Computed values

When interstitial Ni at the perfect screw dislocation in GaAs [F-43m] (Burgers vector 1/2⟨110⟩, line along ⟨110⟩, core structure: glide set, reconstructed with a double period, one defect per 16.0 Å of line) is calculated with r²SCAN, the shortest interatomic distance to Ni at the core in charge state 0 is 2.24 angstrom, the q_Löwdin(Ni) at the dislocation core, defect charge q = 0 is 0.56 e, the distance of the lowest-energy site from the dislocation core centre, charge state 0 is 0.9 angstrom and the excess Voronoi volume, in the undecorated dislocation core, of the lowest-energy site for defect charge 0 is 5.4 %.